{"compound": "monoclinic InSi₃N₅", "space_group": "P2₁", "method": "r²SCAN", "magnetic moment [Bohr magnetons per atom]": 0.00}
{"compound": "YRh(BO3)2", "space_group": "C2/c", "method": "r²SCAN", "magnetic moment [Bohr magnetons per atom]": 0.00}
{"compound": "Y4ZrSi", "space_group": "P4mm", "method": "r²SCAN", "magnetic moment [Bohr magnetons per atom]": 0.00}
{"compound": "SiAs2Se5", "space_group": "P21/c", "method": "r2SCAN+rVV10", "magnetic moment [Bohr magnetons per atom]": 0.00}